crystal & method & remark & energy of oxygen in the adsorbed state [eV] \\
\hline
Os(0001) surface under +0.5% strain at 25 °C and 100 Pa & RPBE & counted from water less hydrogen & -0.06 \\